First-principles data

| formula | system | functional | remark | result |
|---|---|---|---|---|
| β-Si3N4(0001) (clean surface) | etch step SF6(g) → F (on 1 Si) + SF5 (on 1 N and 1 Si) (SF6 breaking its S-F bond), 1.50 nm² slab model | r2SCAN+rVV10 | not checked against measurements; the surface is metastable, as it has a lower form | ΔE_ads prior to reaction (< 0 when bound) -0.25 eV; energy of the product state with respect to the non-interacting reactants -4.44 eV |
| α-cristobalite SiO2(101) with 4.9 single silanols per nm² | reaction O-SiH(NMe2)2* + H2O → O-Si(NMe2)2(OH)* + H2 (co-reactant's ligand exchange; following O-H* + SiH(NMe2)3 → O-SiH(NMe2)2* + HNMe2; the grafted Si is bonded to one O of the surface), 1.63 nm² cell | transition-state theory on rev-vdW-DF2//r2SCAN+rVV10 | r2SCAN+rVV10 missed its lab check on barriers; a higher saddle may lie on the way | log10 surface reaction rate constant (s⁻¹, from the adsorbed state, 300 °C) -1.2; log10 surface reaction rate constant (s⁻¹, from the adsorbed state, 400 °C) 0.8 |